First-principles data

Within LAK, La2SnN2S2 (P-6m2) (remark: doubtful: it includes the strain energy of another functional's geometry) is found to have a formation energy from the elements of -1.0 eV atom⁻¹. Within SevenNet-0 (machine-learned potential), RuRh3 (P63/mmc) is found to have a formation energy from the elements of 0.0 eV atom⁻¹.